tetragonal Mg6AuZn (space group I4/mmm) by HSE => calculated band gap 0.00 eV
cubic RhCoAl2 (space group Fm-3m), (110) surface plane, 16.4 Å slab by GGA-PBEsol => calculated band gap 0.00 eV
PtSnS (space group Pca21) by HSE12 => calculated band gap 1.25 eV
Ca3Ga4Al2 (space group C2/m), (010) surface, 4.4 Å film by r²SCAN => calculated band gap 0.00 eV
tetragonal BaPt2Zn2 (space group I4/mmm), (100) surface plane, 10.8 Å slab by HSE12s => calculated band gap 0.00 eV
orthorhombic Na3Ca2BiO6 (space group Fddd) by LDA => calculated band gap 1.73 eV
monoclinic ZnCdGe2P2As2 (space group C2) by HSE => calculated band gap 1.33 eV
orthorhombic IrCoNiAl3 (space group Amm2) by r²SCAN => calculated band gap 0.00 eV